AlGa2Sb3 [P3m1, trigonal], under biaxial strain of -1% in the (10-10) plane by PBEsol -> average volume per atom 28.3 Å³ per atom
CrO5SiSr [C2/c, monoclinic] by PBE+U -> lattice parameter along the a axis 6.728 Å, unit cell dimension b 8.953 Å, lattice constant c 7.068 Å, lattice angle β of the conventional cell 113.9 degrees
Cd10SSe9 [Cm], +1.5% shear strain between [010] and [100] by HSE06@PBE -> calculated E_g 1.40 eV
Hf2N5W2 [C2/m, monoclinic], under biaxial strain of +4.5% in the (001) plane by SCAN -> calculated E_g 0.00 eV
CGe2Si2Sn [P3m1, trigonal] by revPBE -> formation energy 0.27 eV per atom
BaCdOSe [Pm] by PBE+D3(BJ) (remark: doubtful: it includes the strain energy of another functional's geometry) -> formation energy -1.54 eV per atom
AsGaP2, atomically thin sheet, uniaxial Δa/a_0 = +1.5%, with a the shortest lattice vector by HSE06@PBE -> calculated E_g 1.13 eV
Ba2ScTaO6 [Amm2] by MACE-MPA-0 (machine-learned potential) -> average volume per atom 14.6 Å³ per atom
Ca2GeO6Zr [Amm2, orthorhombic] by LDA -> directional harmonic mean hole mass ⟨1/m_h*⟩⁻¹ 1.633 m_e
CHf2N6Zr5 [Cm, monoclinic], under biaxial strain of -2.4% in the (001) plane by PBEsol -> electronic density of states near the Fermi level (within about 0.4 eV) 0.278 states/eV per atom, E_strain 23.32 meV per atom, avg. in-plane stress (+ = tension) -13.47 GPa
zinc sulfide (ZnS) [P3m1, trigonal], under biaxial strain of +1.2% in the (0001) plane by PBE -> calculated E_g 1.89 eV; vs observed: unstrained ZnS (phase not stated): band gap 3.68 eV (300 K, direct)
GaLa2O6Sc [P4/mmm, tetragonal] by MACE-MPA-0 (machine-learned potential) -> shear modulus (VRH average) 90.68 GPa, Hill-averaged Young's modulus 231.1 GPa, elastic tensor component C11 291.5 GPa, elastic tensor component C12 125.0 GPa, elastic tensor component C13 99.61 GPa, elastic tensor component C33 304.2 GPa